First-principles data

Compound; Space group; Functional; Theoretical band gap [eV]
trigonal LuScO3; #156; PBE; 3.62